Simulation summary

Ba2MgAg3Sn4 (C222), As substituting for Sn (site 1 of 3), 1 in 12 by r²SCAN -> substitutional energy -0.04 eV
Ag2HgGeTe3S (P1) by GGA-PBEsol -> volume 28.8 Å3/atom
HfN5Y4 (I4/m), sulfur substitutional on nitrogen (S(N)) (next to 2 Hf and 4 Y), 1 in 15 by r2SCAN+rVV10 -> mean density of states in a window of roughly ±0.4 eV centred on E_F 0.163 states/eV per atom
RuCo3 (P-6m2), (11-20) surface, 3.8 Å film by PBEsol+SOC -> γ_surf 2.99 J m-2
AuTa3V8 (P3m1) by HSE -> heat of formation -0.08 eV/atom
Si5C (P2/m), neutral Si vacancy (site 5 of 5), 48-atom cell by HSE -> mean density of states in a window of roughly ±0.4 eV centred on E_F 0.069 states/eV per atom
Cl6RbW (R-3m), tantalum substitutional on tungsten (Ta(W)), 1 in 4 by LDA (remark: doubtful: the cells may be in different spin or electronic states, so their differences needn't come from the stated change) -> mean density of states in a window of roughly ±0.4 eV centred on E_F 0.701 states/eV per atom
F6NiPd (R-3), copper substitutional on nickel (Cu(Ni)), 1 in 4 by PBEsol+DMFT -> largest persistent d-electron local moment in the paramagnet 1.886 μB, max. d-shell μ_inst 1.919 μB